DFT results

| formula | symmetry | method | reflectivity for light of wavelength 450 nm [%] | reflectivity for light of wavelength 550 nm [%] | reflectivity for light of wavelength 633 nm [%] | reflectivity for light of wavelength 650 nm [%] |
|---|---|---|---|---|---|---|
| ScNiGa$_3$ | #62 | DFT (r2SCAN) | 54 | 49 | 53 | 54 |